Calculated properties

crystal & symmetry & system & functional & remark & result \\
\hline
HfZrW$_2$Si$_2$ & P$\bar{6}$2m & - & revTPSS & doubtful & average DOS within approximately ±0.4 eV of the Fermi level 0.814 states/eV per atom \\
TaWMo2Se8 & P3m1 & - & GFN1-xTB (tight binding) & - & average DOS within approximately ±0.4 eV of the Fermi level 0.286 states/eV per atom \\
Zr2S3Te & Pmn21 & -1% biaxial strain in the (010) plane & DFT-PBE & doubtful & average DOS within approximately ±0.4 eV of the Fermi level 0.374 states/eV per atom \\
Ta$_2$Mo$_2$SeTe$_7$ & Pm & (001)-plane biaxial strain: +1.5% & r2SCAN+rVV10 & - & average DOS within approximately ±0.4 eV of the Fermi level 0.421 states/eV per atom; strain energy 4.286 meV atom⁻¹; average of the two in-plane principal stresses (tension taken as positive) 1.977 GPa \\
MgPb$_2$Zn$_3$S$_6$ & P4/mmm & cell parameters taken from MgPb$_2$Sn$_3$S$_6$ & DFT (LDA) & doubtful & average DOS within approximately ±0.4 eV of the Fermi level 0.194 states/eV per atom \\
WReS$_3$Se & P3m1 & - & DFT (LDA) & - & average DOS within approximately ±0.4 eV of the Fermi level 0.516 states/eV per atom; maximum local spin moment 0.000 μB \\
PdAu$_4$Cu$_3$Sn$_4$ & C2/m & uniaxial [010] strain of -1.6% & DFT-PBE & - & average DOS within approximately ±0.4 eV of the Fermi level 0.351 states/eV per atom; strain energy 1.567 meV atom⁻¹; σ$_{uniaxial}$ (tensile > 0) -1.492 GPa \\
tungsten triselenide (WSe$_3$) & P6/mmm & - & DFT (LDA) & - & average DOS within approximately ±0.4 eV of the Fermi level 0.751 states/eV per atom \\
Mg$_{10}$CdPb & P$\bar{6}$2m & - & LDA (VWN) & - & average DOS within approximately ±0.4 eV of the Fermi level 0.392 states/eV per atom \\
RuPtIr2Si8 & P2/m & at 2.5 GPa & LDA (VWN) & - & average DOS within approximately ±0.4 eV of the Fermi level 0.359 states/eV per atom \\
Sn$_2$SiGeTe$_8$ & Pmmm & - & DFT-PBEsol & - & average DOS within approximately ±0.4 eV of the Fermi level 0.761 states/eV per atom \\
Zr$_2$Fe$_3$Ge & P6$_3$/mmc & uniaxial [0001] strain of +3% & PW91 & - & average DOS within approximately ±0.4 eV of the Fermi level 0.643 states/eV per atom; near-E$_F$ spin polarization -5.63 %; maximum local spin moment 1.753 μB \\
Co8 Nb2 Ti1 W1 & P3m1, No. 156 & - & DFT-PBEsol & - & average DOS within approximately ±0.4 eV of the Fermi level 1.479 states/eV per atom; near-E$_F$ spin polarization -3.22 %; maximum local spin moment 0.363 μB \\
LiLaBi2O7 & I-4m2 & on the lattice of LiLaNb2O7 & LAK & doubtful & average DOS within approximately ±0.4 eV of the Fermi level 0.047 states/eV per atom \\
ZrTa3Nb4N8 & P3m1 & at 9 GPa & DFT-r2SCAN & - & average DOS within approximately ±0.4 eV of the Fermi level 0.211 states/eV per atom \\
ZrTa$_5$C$_6$ & P$\bar{3}$m1 & uniaxial [11$\bar{2}$0] strain of +1% & DFT-r2SCAN & - & average DOS within approximately ±0.4 eV of the Fermi level 0.286 states/eV per atom; strain energy 1.836 meV atom⁻¹; σ$_{uniaxial}$ (tensile > 0) 4.996 GPa \\